With DFT-r2SCAN, we obtain for hcp-Ru STGB (11-24)[1-100] with P solute (substituting on the most compressed Ru site, one solute atom per 0.65 nm²) (remark: this method missed its lab check) an E_seg vs. substitutional solute in bulk Ru (E_seg < 0: segregation favored) of -0.38 eV.
Calculations on Co at the coincidence interface of Ru(0001) with TiN(001) (substituting on the most open Ru site, one solute atom per 1.01 nm², matched at 16:11 surface cells, rotated by 4.3°, TiN strained by 3.1% and -0.2%) with DFT-r2SCAN (remark: not checked against measurements; an idealized interface, with no sites tried inside the TiN) yield an E_seg vs. substitutional solute in bulk Ru (E_seg < 0: segregation favored) of -0.07 eV.